First-principles data

GB diffusion of Te in the Σ5 (310)[001] symmetric tilt GB of fcc Rh / DFT (r2SCAN) (remark: this method missed its lab check) / migration barrier of the pair of substitutional Te and a vacancy on Rh sites (along [001]): 1.36 eV / migration barrier of the pair of substitutional Te and a vacancy on Rh sites (along [1-30]): 1.52 eV / migration barrier of the Te interstitial or interstitialcy (along [1-30]): 0.75 eV